Calculated properties

[HSE06 (partly with r2SCAN force constants) + T-matrix and Boltzmann transport] zincblende carborundum, O at an interstitial site (O_i), neutral, defect concentration 1 × 10²⁰ cm⁻³ (remark: the same calculation in r2SCAN missed its lab check; from a small supercell, whose images affect the defect strongly; rough, as an atom is too loosely held to be harmonic): relative lowering of the 300 K lattice thermal conductivity = 51 %, defect-induced thermal resistivity at room temperature = 1.9 m K/kW
[HSE06 (partly with r2SCAN force constants) + T-matrix and Boltzmann transport] alpha-Al2O3 [R-3c], V on Al's site, charge -1, 3 unpaired electrons, no free-carrier scattering, 1e20 defects/cm³, averaged over directions (remark: the same calculation in r2SCAN missed its lab check on dopants that give free carriers; the defect's scattering is probably a little low; leaves out scattering by the defect's spin or reorientation): relative lowering of the 300 K lattice thermal conductivity = 11 %, defect-induced thermal resistivity at room temperature = 3.3 m K/kW
[r2SCAN + T-matrix and Boltzmann transport] wurtzite GaN [P63mc], Ba on Ga's site, charge -1, no free-carrier scattering, 1e20 defects/cm³, averaged over directions (remark: this method missed its lab check on dopants that give free carriers; the defect's scattering is probably a little low): relative lowering of the 300 K lattice thermal conductivity = 67 %, defect-induced thermal resistivity at room temperature = 8.3 m K/kW
[r2SCAN + T-matrix and Boltzmann transport] rutile tin(IV) oxide [P42/mnm], Fe at an interstitial site (Fe_i), defect conc. 1E20/cm3, q = +3, 5 unpaired e⁻, directional avg., excl. free-carrier scattering (remark: this method missed its lab check on dopants that give free carriers; the defect's scattering is probably a little low; leaves out scattering by the defect's spin or reorientation): relative lowering of the 300 K lattice thermal conductivity = 44 %, defect-induced thermal resistivity at room temperature = 17 m K/kW
[r2SCAN + T-matrix and Boltzmann transport] diamond cubic elemental silicon [Fd-3m], substitutional Ga atom (Ga_Si), defect charge -1, concentration 1e20 cm⁻³, carrier-phonon scattering not included (remark: this method missed its lab check on dopants that give free carriers): relative lowering of the 300 K lattice thermal conductivity = 41 %, defect-induced thermal resistivity at room temperature = 4.3 m K/kW
[HSE06 (partly with r2SCAN force constants) + T-matrix and Boltzmann transport] rocksalt magnesium monoxide, substitutional Fe on the Mg site (Fe_Mg), defect density 1e20 cm-3, +1 charge state, 5 unpaired spins, electron-phonon scattering not included (remark: the same calculation in r2SCAN missed its lab check on dopants that give free carriers; the defect's scattering is probably a little low; leaves out scattering by the defect's spin or reorientation): relative lowering of the 300 K lattice thermal conductivity = 15 %, defect-induced thermal resistivity at room temperature = 3.1 m K/kW
[PBEsol (partly with r2SCAN force constants) + T-matrix and Boltzmann transport] zincblende gallium monoarsenide, Fe at an interstitial site (Fe_i), neutral charge state, spin moment 2 μB, defect density 1×10²⁰ cm⁻³ (remark: the same calculation in r2SCAN missed its lab check; leaves out scattering by the defect's spin or reorientation): relative lowering of the 300 K lattice thermal conductivity = 39 %, defect-induced thermal resistivity at room temperature = 18 m K/kW
[HSE06 (partly with r2SCAN force constants) + T-matrix and Boltzmann transport] C [Fd-3m], interstitial Cl, charge -1, no free-carrier scattering, 1e20 defects/cm³ (remark: the same calculation in r2SCAN missed its lab check on dopants that give free carriers; from a small supercell, whose images affect the defect strongly): relative lowering of the 300 K lattice thermal conductivity = 74 %, defect-induced thermal resistivity at room temperature = 1.1 m K/kW
[HSE06 (partly with r2SCAN force constants) + T-matrix and Boltzmann transport] diamond-cubic germanium [Fd-3m], substitutional Cd atom (Cd_Ge), defect charge -2, concentration 1e20 cm⁻³, carrier-phonon scattering not included (remark: the same calculation in r2SCAN missed its lab check on dopants that give free carriers): relative lowering of the 300 K lattice thermal conductivity = 40 %, defect-induced thermal resistivity at room temperature = 10 m K/kW
[r2SCAN + T-matrix and Boltzmann transport] 2H-aluminium nitride, substitutional Cd on the Al site (Cd_Al), defects of charge -1 at 1×10²⁰ cm⁻³, no scattering by free electrons or holes, mean over crystal directions (remark: this method missed its lab check on dopants that give free carriers; the defect's scattering is probably a little low): relative lowering of the 300 K lattice thermal conductivity = 62 %, defect-induced thermal resistivity at room temperature = 4.7 m K/kW
[PBEsol (partly with r2SCAN force constants) + T-matrix and Boltzmann transport] monoclinic HfO2 [P21/c], interstitial H, charge +1, no free-carrier scattering, 1e20 defects/cm³, averaged over directions (remark: the same calculation in r2SCAN missed its lab check on dopants that give free carriers; the defect's scattering is probably a little low; the host's anharmonic force constants fit less well than usual): relative lowering of the 300 K lattice thermal conductivity = 4.7 %, defect-induced thermal resistivity at room temperature = 3.7 m K/kW
[PBEsol (partly with r2SCAN force constants) + T-matrix and Boltzmann transport] ZB indium monophosphide, substitutional Ge on the P site (Ge_P), defect charge -1, concentration 1e20 cm⁻³, carrier-phonon scattering not included (remark: the same calculation in r2SCAN missed its lab check on dopants that give free carriers; the defect's scattering is probably a little low): relative lowering of the 300 K lattice thermal conductivity = 43 %, defect-induced thermal resistivity at room temperature = 15 m K/kW
[PBEsol (partly with r2SCAN force constants) + T-matrix and Boltzmann transport] bixbyite In2O3 [Ia-3], Ge on In's site, S6-symmetric In site, charge +1, no free-carrier scattering, 1e20 defects/cm³ (remark: the same calculation in r2SCAN missed its lab check on dopants that give free carriers; the defect's scattering is probably a little low): relative lowering of the 300 K lattice thermal conductivity = 4.6 %, defect-induced thermal resistivity at room temperature = 3.8 m K/kW
[PBEsol (partly with r2SCAN force constants) + T-matrix and Boltzmann transport] IGZO [R3m], substitutional La on the Zn site (La_Zn), orientationally averaged, ordered configuration, 1×10²⁰ cm⁻³ defects in the +1 charge state, without scattering by free carriers (remark: the same calculation in r2SCAN missed its lab check on dopants that give free carriers; the defect's scattering is probably a little low; the real, disordered material conducts heat much less well; probably a little high, from the phonon mesh): relative lowering of the 300 K lattice thermal conductivity = 40 %, defect-induced thermal resistivity at room temperature = 28 m K/kW